At the PBE level, the (11-20) surface of Sc2TaNbN4 (P-6m2) (4.6 Å film) shows a surface energy γ of 2.72 J m-2.
According to PBEsol, neutral interstitial H in HfZr₂Nb₃N₆ (Pm) (periodic cell with 24 atoms) has a largest displacement of a host atom of 0.020 Å.
At the PBE level, Y₄O₄TeSe (Cmmm) shows a hole effective mass (harmonic mean over directions) of 0.478 mₑ.
According to SCAN, a neutral Cd vacancy in wurtzite CdO (P6₃mc) (biaxially strained by -1% in the (0001) plane, cell of 36 atoms) has a total spin moment m_s of the cell of 1.964 Bohr magnetons and a maximum local spin moment of 0.278 Bohr magnetons.
According to PET-OMAD-S (machine-learned potential), the (11-20) surface of Ga2NAs (R3m) (7.1 Å film) has a surface energy γ of 0.28 J m-2.
According to PET-OMat-S (machine-learned potential), an atomically thin sheet of ZrTe₂ (P3̄m1) (1-layer) (remark: doubtful: it includes the strain energy of another functional's geometry) has a formation energy from the elements of -0.89 eV/atom.
According to PBEsol, WMoO₆ (P4mm) has an a of 5.285 Å and a lattice parameter c of 3.974 Å.
According to PBE0@PBE, a H-for-F substitution in tetragonal MgF₂ (1 of 16 replaced) has a computed maximum gap around the Fermi energy of 8.345 eV and a computed energy of the lowest unoccupied state relative to the highest occupied state of 8.345 eV. As measured, undoped MgF2 (P42/mnm) has a band gap of 12.2 eV.
At the PBE+D3 level, an atomically thin sheet of AuAlSe₂ (Pmn2₁) (1-layer) (remark: doubtful) shows an ionization potential of 5.24 eV.
At the r²SCAN+D3(BJ) level, an atomically thin sheet of β-ZrNCl (2 layers thick) shows an average nearest-neighbor distance of 2.337 Å, a separation of the outermost nuclei along the surface normal of 15.45 Å and an average layer-to-layer distance of 9.221 Å.
According to PBEsol, a neutral As vacancy (site 1 of 5) in In₂Ga₄As₅Sb (P3m1) (36-atom supercell, referenced to the pure elements) (remark: doubtful) has a defect formation energy of 3.06 eV.
At the PET-OMat-S (machine-learned potential) level, CeFeNiSi (Cmcm) shows a minimum optical phonon frequency ω_min at the Γ point (imaginary modes negative) of 75.95 1/cm.
According to PBE, the (001) surface of strontianite (SrCO3) (Pnma) (12.8 Å film) has an ionization potential of 4.49 eV.
According to PBE, the (010) facet of Ga₂AlPAs₂ (Imm2) (6.0-Å-thick slab) has an ionization potential of 5.38 eV.
At the WC level, the (100) facet of Sn₃Ge₂ (P4/mbm) (8.0-Å-thick slab) (remark: doubtful: it includes the strain energy of another functional's geometry) shows a surface energy γ of 0.49 J m-2.
According to PBEsol, the (112̄0) facet of lonsdaleite Ge (H-passivated thin film, t = 8.0 Å) has a computed smallest direct gap of 1.624 eV.